{"formula": "ThTaN3", "sg": "Pnma", "xc": "r2SCAN meta-GGA", "highest vibration at Γ, without the longitudinal shift [cm⁻¹]": 883}
{"formula": "La4Mn3I", "sg": "Im-3m", "xc": "DFT (PBE)", "formation energy [eV/atom]": 0.1}
{"formula": "Li3Rh4B4", "sg": "P-1", "xc": "r2SCAN meta-GGA", "magnetic moment [μB/atom]": 0.0}
{"formula": "CoMnO2", "sg": "Pna21", "xc": "r2SCAN+U+rVV10", "volume [Å³/atom]": 12}
{"formula": "Co4Cr16O39", "sg": "Pmm2", "xc": "r2SCAN+U", "remark": "the magnetic order is undecided", "magnetic moment [μB/atom]": 0.4}
{"formula": "Ba2SrMoO6", "sg": "P21/c", "xc": "HSE06 hybrid DFT", "calculated least direct gap [eV]": 3.69}
{"formula": "K3FeTe2O9", "sg": "P63/mmc", "xc": "HSE06 hybrid DFT", "largest atomic moment [μB]": 4.10, "magnetisation [T]": 0.00}
{"formula": "Zr2Nb3Si4", "sg": "P21/c", "xc": "r2SCAN meta-GGA", "formation energy [eV/atom]": -0.9}
{"formula": "SrNi2B2", "sg": "C2/c", "xc": "r2SCAN meta-GGA", "calculated band gap [eV]": 0.0}
{"formula": "rubidium hexafluorobismuthate (RbBiF6)", "sg": "P312", "xc": "HSE06 hybrid DFT", "calculated band gap [eV]": 5.9}
{"formula": "CsTl2GaF6", "sg": "Cm", "xc": "HSE06 hybrid DFT", "magnetic moment [μB/atom]": 0.0}
{"formula": "MnCo4Al8", "sg": "I4/mmm", "xc": "r2SCAN meta-GGA", "volume [Å³/atom]": 13}